DFT results

When C2 Cr3 Mo2 (C2/m) (+2.4% [100] uniaxial strain) is calculated with MS-PBEl (remark: doubtful: the average over energy may be far from the value at the Fermi level itself, and can even change the other way), the DOS within ~0.2 eV of E_F is 0.624 states/eV per atom. We ran HSE06 hybrid DFT on Ir2Mo2Si3Ge (P4mm) and found that its DOS within ~0.2 eV of E_F is 0.456 states/eV per atom. When Rh4CuAl5 (P4/mmm) is calculated with BLYP, the DOS within ~0.2 eV of E_F is 0.279 states/eV per atom. When C1 In2 Sn1 (P6_3/mmc) is calculated with r2SCAN meta-GGA, the DOS within ~0.2 eV of E_F is 0.215 states/eV per atom.